thermal Ru ALD on Ru(0001) with the precursor Ru(cod)(CO)₃ followed by O₂ as the first co-reactant and NH₃ as the second (doses: 10 Pa for 2 s then 100 Pa for 10 s then 100 Pa for 10 s, with 5 s purges, cod: 1,5-cyclooctadiene) was studied in a mean-field microkinetic model on r2SCAN+rVV10//rev-vdW-DF2 (worse than guessing on published processes) (remark: this model missed its lab check; the model has no sink for the precursor's carbon, so any that stays limits growth; no growth of Ru, with solid RuO2 favoured; that may be false, as this functional puts deposition too far uphill), where its net Ru growth per cycle (100 °C) equals 0.00 atoms/nm² and its net Ru growth per cycle (200 °C) equals 0.00 atoms/nm².